Calculated properties

At the r²SCAN+U level, triclinic Fe5Ti3O12 [No. 1] shows a maximum magnetic moment on an individual atom of 3.92 μB, a saturation magnetic polarisation J_s of 0.67 T and a magnetic energy difference ΔE = E_other − E_FM (lowest-energy other order) of -68.2 meV per magnetic atom.

According to r2SCAN meta-GGA, tetragonal Nb2WAu2 [No. 129] has a bulk modulus B_0 of 199 GPa.

At the DFT (PBE) level, hexagonal RuAl2 [No. 181] shows a formation energy of -0.68 eV atom⁻¹.

At the PBE+U linear response level, tetragonal HeCoF3 [No. 140] (transition: Néel) shows a Curie-Weiss temperature from linear response of -612 K, a linear-response magnon bandwidth W of 98 meV and a magnon velocity from linear response of 33.7 km s⁻¹.